Computed values

RhPt$_{3}$Sb$_{8}$ [R-3, No. 148], (0001) surface plane, thickness t = 7.4 Å / r²SCAN / average DOS within approximately ±0.2 eV of the Fermi level 0.508 states/eV per atom
Y$_{5}$NiAu$_{4}$ [P4/mmm, No. 123], (110) surface plane, thickness t = 7.5 Å / HSE / average DOS within approximately ±0.2 eV of the Fermi level 0.675 states/eV per atom
Ag$_{4}$Zn$_{5}$Al [P4/mmm, No. 123], (101) surface plane, thickness t = 11.0 Å / GGA-PBEsol / average DOS within approximately ±0.2 eV of the Fermi level 0.272 states/eV per atom
CeAgPb [P63mc], (10-10) surface, 4.2 Å film / LDA / average DOS within approximately ±0.2 eV of the Fermi level 4.407 states/eV per atom / spin polarisation near the Fermi level 71.58 % / max. atomic spin moment m$_{s}$ 0.879 μ_B
YRh$_{2}$Zn$_{2}$ [P4/mbm, No. 127] / HISS / average DOS within approximately ±0.2 eV of the Fermi level 0.219 states/eV per atom
Fe$_{2}$Co$_{3}$Pd$_{3}$ [P3m1, No. 156], (11-20) surface plane, thickness t = 6.6 Å / HSE / average DOS within approximately ±0.2 eV of the Fermi level 0.259 states/eV per atom / spin polarisation near the Fermi level -5.34 % / max. atomic spin moment m$_{s}$ 3.405 μ_B
Ta$_{5}$W$_{6}$Mo [Immm, No. 71], (001) surface plane, thickness t = 13.5 Å / HSEsol / average DOS within approximately ±0.2 eV of the Fermi level 0.578 states/eV per atom
C49 ZrSi$_{2}$, (100) surface plane, thickness t = 9.2 Å / GGA-PBEsol / average DOS within approximately ±0.2 eV of the Fermi level 0.546 states/eV per atom